Within HISS+SOC, an atomically thin sheet of GaSBr [Pmn2_1] (N = 3 layers) is found to have an ionization potential of 7.79 eV.

Mn2Co21B6 [Fm-3m] was studied in r2SCAN, where its a-axis lattice constant equals 10.41 angstrom.

Within revTPSS, the V_Pt^{0} defect in Zr2PtGe2 [P4/mbm] (30-atom supercell, referenced to the pure elements) (remark: doubtful: it includes the strain energy of another functional's geometry) is found to have a formation enthalpy of 2.66 eV.

The O_i^{0} defect in Hf8CN5 [Cm] (simulation box of 28 atoms) was studied in HISS, where its DOS near EF (about ±0.4 eV) equals 0.324 states/eV per atom.

Within HSE06, a (110)-oriented surface of CoPtCuAl5 [P4mm] (10.0 Å thick film) (remark: doubtful: it includes the strain energy of another functional's geometry) is found to have a specific surface energy of 1.33 J/m^2.

The (110) surface of quaternary Heusler CrFeCoGe [F-43m] (8.0 Å film) was studied in PBEsol (remark: doubtful), where its nearest-neighbor distance averaged over all atoms equals 2.344 angstrom, its vertical distance between the film's topmost and bottommost nuclei equals 6.236 angstrom and its minimum distance between any two atoms equals 2.223 angstrom.

Within r2SCAN, a (110)-oriented surface of Y4AuAl3 [P4/mmm] (5.0 Å thick film) is found to have an electron work function of 3.14 eV.

The Cu_Ge defect (site 2 of 2) in alpha-germanium nitride (1 in every 12 substituted) was studied in HSE06 (remark: doubtful: the moment doesn't fit the electron count, so bands are partly filled on this k-mesh), where its calculated largest gap near EF equals 2.033 eV, its calculated energy separation between the highest filled and lowest empty states equals 0.000 eV, its total spin moment ms of the cell equals 2 μB and its maximum spin magnetic moment on a single atom equals 0.694 μB.